DFT results

The etch step (*Si)2Si(OH)2 + HF(g) → (*Si)SiF(OH)2 + *SiH (HF breaking the Si-Si back bond; once the site has reacted with 1 H2O) on Si(111) with every top Si atom bearing a single H (periodic surface cell, 1.15 nm² in area) was studied in r²SCAN+rVV10, where its Si-F distance at the transition state (a bond that the reaction forms) equals 1.97 Å, its Si-H distance at the transition state (a bond that the reaction forms) equals 1.83 Å, its F-H distance at the transition state (a bond that the reaction breaks) equals 1.12 Å, its Si-Si distance at the transition state (a bond that the reaction breaks) equals 2.79 Å and its lower bound on the transition state's imaginary frequency equals 696 cm-1.
tetragonal Pt2YSi2 (space group No. 139) (DFT-r2SCAN optimised crystal structure) was studied in r²SCAN + Boltzmann transport with a constant mean free path (remark: not checked against measurements), where its transverse orbital magnetoresistance Δρ/ρ (averaged over three axes, with field times mean free path at 100 T nm) equals 0.87 %, its transverse orbital magnetoresistance Δρ/ρ (averaged over three axes, with field times mean free path at 1000 T nm) equals 31 %, its longitudinal orbital magnetoresistance Δρ/ρ (averaged over three axes, with field times mean free path at 100 T nm) equals 0.31 % and its longitudinal orbital magnetoresistance Δρ/ρ (averaged over three axes, with field times mean free path at 1000 T nm) equals 10 %.